DFT results

| crystal | symmetry | system | method | remark | result |
|---|---|---|---|---|---|
| F-43m phase of AlP with C-for-Al substitution at 6.25% of the Al positions (doping level 1.5×10²¹ cm⁻³) | - | without spin-orbit coupling, periodic arrangement of neutral dopant atoms, undoped bulk r2SCAN cell dimensions | TASK on r2SCAN geometries | not checked against measurements; other states lie between the host-like edges | calculated change in the band gap on doping (between the host-like band edges) -0.095 eV |
| tellurium-doped BAs (F-43m) with a dopant concentration of 5.7×10²⁰ atoms/cm³ (1.56% of the arsenic replaced) | - | without spin-orbit coupling, periodic arrangement of neutral dopant atoms, undoped bulk r2SCAN cell dimensions | r²SCAN | not checked against measurements | dopant scattering potential for electrons (rms matrix element times cell volume, between states 0.66 Å⁻¹ apart and 0.01 eV from the band edge) 35 eV Å³ |
| amorphous In-Ga-Zn oxide (In:Ga:Zn = 1:3:6) | - | Zn atom (bonded to 4 O; 3.31 Å from the defect) at interstitial H (charge -1; as H on metal; nearest metals Ga at 1.6 Å, Ga at 2.0 Å, Ga at 2.9 Å, In at 3.0 Å and Zn at 3.3 Å) | r²SCAN | such values missed their lab check; a learned potential made the glass; usually not the lowest form at this charge | quadrupole coupling C_Q of ⁶⁷Zn -32.2 MHz; field-gradient asymmetry η 0.85 |
| monoclinic HfO2 | P21/c | Ca on Hf's site next to F on O's site, charge 0, spin 1/2, on the O site with 3 Hf at a mean 2.08 Å, about C1 symmetry, nucleus: Hf with 7 O at 1.98 to 2.30 Å, 2.12 Å from the atom with the most spin | HSE06 | this charge is never the stable one; the isotropic part lacks core polarization | principal ¹⁷⁷Hf hyperfine value (smallest in size) -20.0 MHz; principal ¹⁷⁷Hf hyperfine value (middle in size) -24.4 MHz; principal ¹⁷⁷Hf hyperfine value (largest in size) -26.4 MHz |
| stibnite (diantimony trisulfide) | - | Ru interstitial (Ru_i), chemical potentials referenced to the elemental phases | HSE06 | a lower state may be missing; an unsure finite-size correction; a hybrid suits this metal reservoir poorly; not checked against measurements | formation energy with Fermi level at valence band top (charge +6) -2.50 eV |
| Mo(C6H6)2(g) + 2 SiH3CH3(g) → MoSi2(s) + 2 C6H6(g) + C2H4(g) + 4 H2(g) | - | - | r2SCAN+rVV10//rev-vdW-DF2 | this method missed its lab check, putting depositions too far uphill | electronic reaction energy -1.20 eV; reaction free energy with each gas at 1 bar (200 °C) -3.71 eV; reaction free energy with each gas at 1 bar (300 °C) -4.16 eV; reaction free energy with each gas at 1 bar (400 °C) -4.63 eV |
| Si3Ge (space group P-4m2) with substitutional P occupying 0.521% of the Si sublattice (1.9×10²⁰ atoms/cm³) | - | ordered alloy, supercell with periodic neutral dopants, site neighbouring 4 Si, lattice constants from r2SCAN for the undoped host, -42m site, no spin-orbit | TASK on r2SCAN geometries | not checked against measurements; another form is close in energy, and other methods may prefer it | band velocity relative to the undoped band's (corrected for the array's band folding, at the Fermi surface) 1; spectral weight kept by the unfolded band (at the Fermi surface) 99 %; share of the band on P (at the Fermi surface) 0.8 %; share of the band on the replaced atom before doping (at the Fermi surface) 0.2 % |
| non-crystalline In-Ga oxide of metal composition In:Ga = 1:2 | - | O atom (bonded to 2 In and 1 Ga; to 3 In and 1 Ga without the defect; 1.53 Å from the defect) at interstitial H (charge +1; as a hydroxyl; nearest metals Ga at 2.3 Å, In at 2.4 Å, In at 2.6 Å, Ga at 2.7 Å and In at 2.9 Å) | r²SCAN | such values missed their lab check; a learned potential made the glass | quadrupole coupling C_Q of ¹⁷O 3.70 MHz; field-gradient asymmetry η 0.63 |
| ScF3(100) at its sixfold site | - | ligand transfer F* + TiCl4 → Cl* + TiFCl3, which hands Cl to a top Sc atom (originally bonded to 6 F), 1.62 nm² cell | r2SCAN+rVV10 | this method missed its lab check on barriers; a higher saddle may lie on the way; a lower path may exist; a more strongly bound state lies off this path | overall barrier (largest rise from any state to a later one, desorption included) 1.56 eV |
| clean W(110) | - | C atom (in C6H14N; bonded to 3 H and C; one of 4 alike) of the adsorbed product of the step SiH3(NiPr2) → SiH3* + NiPr2*, at a coverage of 0.88/nm² | r2SCAN+rVV10 | the product may have lower forms | shortest bond length C-H 1.09 Å; longest bond length C-H 1.10 Å; bond length C-C 1.53 Å; height above the adsorbate-free surface's top heavy atom 3.3 Å |
| Zn at the Σ11 (332)[1-10] symmetric tilt grain boundary in fcc Cu | - | one solute atom per 1.20 nm² | RPBE | only its sign in r2SCAN was checked against measurements | Rice-Wang change in the work of separation per solute atom (negative if embrittling) (solute left where the cleavage finds it) -0.08 eV |
| bare AlN(10-10) | - | reaction ZnEt2 → ZnEt* + Et* (dissociative adsorption), 0.93 nm² cell | r2SCAN+rVV10 | - | length of the new Zn-N bond in the product 1.87 Å; length of the new C-Al bond in the product 2.01 Å |
| Al-terminated NiAl(100) surface with one Al atom at 2.9 Å depth replaced by Sb | - | - | RPBE on rescaled rev-vdW-DF2 geometries | the same calculation in rev-vdW-DF2 missed its lab check on pure metals | segregation energy (from the like site 5.7 Å deep, negative if this site is favored) -0.07 eV |
| gallium monophosphide (GaP) | - | Mg-for-Ga substitution adjacent to a Ga vacancy (Mg_Ga–V_Ga), lowest-energy configuration for each charge state | DD-r2SCAN | the pair may not be bound; not checked against measurements | transition level above valence band (-3/-4) 1.76 eV; pressure coefficient of the transition level's height above the valence band (-3/-4) 18 meV/GPa; pressure coefficient of the transition level's depth below the conduction band (-3/-4) -36 meV/GPa |
| Al2O3(0001) (α phase, bare surface) | - | band of the C-H stretch of CH3 bonded to N (the lower in wavenumber of 2 such; 4 modes per cell) at the reacting site after the step SiMe2(NMe2)2 → SiMe2(NMe2)* + NMe2*, 1.4 nm² per periodic cell | rev-vdW-DF2 | other bonds also changed, which the equation doesn't show; the product may have lower forms | mean length of the stretching bonds 1.116 Å |
| 4H-carborundum | - | P-for-C substitution adjacent to a C vacancy (P_C–V_C), one C(h) and one C(k) site, total magnetic moment 1 μB in charge state +2 and 0 μB in charge state +1, metastable configuration for charge +2 | HSE06 | from an extrapolated curve; such barriers missed their lab check, and real ones can be far lower | classical capture barrier from the configuration-coordinate curves (electron capture at charge +2) 1.96 eV |
| surface obtained by adding 4.8 F atoms per nm² to bare Mo(110) | - | recoil ejection of MoF2 from the surface, kick along the outward normal to the group MoF2 as a whole with ligands that it shared with its neighbours, which has 10 Mo-Mo and 4 F-Mo bonds to the surface and whose Mo lies 1.37 Å below the highest atom, 0.84 nm² cell at 0 K | r2SCAN+rVV10 on r2SCAN geometries | the same calculation in r2SCAN missed its lab check on differences between elements' cohesive energies | frozen-atom removal energy (to take neutral MoF2 far away with every atom frozen) 11.27 eV |
| ZrCp(NMe2)3 adsorbed on bare TiN(111), ending in Ti | - | coverage 0.68 per nm², intact | r2SCAN+rVV10 | the slab's magnetism is unchecked; the slab's magnetism is probably much exaggerated; at best metastable, as a reacted form is lower in r2SCAN+rVV10 | net Bader charge on the adsorbate -1.43 e; work function change on adsorption -1.34 eV; magnitude of the adsorbate's Hirshfeld spin moment 0.77 μB |
| boron nitride (BN) | F-43m | C-for-B substitution adjacent to an O-for-N substitution (C_B–O_N), lowest-energy configuration for each charge state | r²SCAN | not checked against measurements | lowest principal value of the elastic dipole (positive if it expands the crystal) (charge -1, Fermi level at the valence band top) -0.8 eV; middle principal value of the elastic dipole (positive if it expands the crystal) (charge -1, Fermi level at the valence band top) 10.9 eV; highest principal value of the elastic dipole (positive if it expands the crystal) (charge -1, Fermi level at the valence band top) 35.3 eV |
| reaction RhCp(CO)2* → RhCp(CO)* + CO* on Rh(211) precovered with 7.9 O per nm² | - | slab cell with a surface area of 1.78 nm² | optB88-vdW//rev-vdW-DF2 | the same calculation in rev-vdW-DF2 missed its lab check on clean surfaces' barriers; the layer rearranges into a higher form than its reference, and a lower one may exist; an adsorbate's ring lies on the surface, and has nearly left its metal; the barrier may be too high, as the path starts above the reactants' lowest state | activation barrier from the adsorbed reactant 0.58 eV |
| w-Al0.67Sc0.33N:(Si,C) with Si substituting 4.17% of cations and C substituting 4.17% of anions | - | stress-free, one Al30Sc16Si2C2N46 SQS, homogeneous ferroelectric reversal along the path through the layered-hexagonal nonpolar reference | PBEsol | not checked against measurements | switching barrier 77.0 meV per formula unit; energy of the reversed state relative to the start, with the dopants left in place 15.6 meV per formula unit; spontaneous polarization (half the charge switched along c) 106.7 μC/cm² |
| a-SiO2 with 4.1 F atoms/nm² | - | etch step (*O)3SiF + COF2(g) → (*O)2SiF2 + *OCOF (COF2 breaking the Si-O back bond), Si center, neighbors before reaction F (1.56 Å), O (1.61 Å), O (1.62 Å) and O (1.64 Å), scission of the 1.64 Å bond, 1.45 nm² cell | r2SCAN+rVV10 | one patch of a glass that a learned potential made; one site of one small amorphous model; the surface is metastable, as it has a lower form | zero-point correction to the activation barrier (from the adsorbed state) -0.03 eV; zero-point correction to the transition-state energy (relative to the separated reactants) 0.00 eV; zero-point correction to the adsorption energy before reaction 0.03 eV; zero-point correction to the reaction energy (from the separated reactants to the product) 0.03 eV |
| reaction Nb(CH3)3Cl2* + H* → Nb(CH3)3Cl* + HCl* on Si-terminated NbSi2(10-12) precovered with 9.8 H per nm² | - | slab cell with a surface area of 1.53 nm² | harmonic transition-state theory on rev-vdW-DF2 | this method missed its lab check on clean surfaces' barriers; the layer rearranges into a higher form than its reference, and a lower one may exist; the barrier may be too low, as DFT didn't follow the whole path; DFT didn't follow the whole path; may be too fast, as any rise to the separated fragments isn't counted | log10 of the forward rate constant in s⁻¹ (200 °C, per site at unit coverages) -4.2; log10 of the forward rate constant in s⁻¹ (300 °C, per site at unit coverages) -1.1; log10 of the forward rate constant in s⁻¹ (400 °C, per site at unit coverages) 1.1 |
| carbon (C) | Fd-3m | substitutional Y (Y_C), μ_tot(q = 0) = 1 μB, μ_tot(q = -1) = 0 μB | HSE06 | - | mass-weighted displacement ΔQ between the charge states (0/-1) 2.97 amu^½ Å; largest displacement of an atom between the charge states (0/-1) 0.29 Å |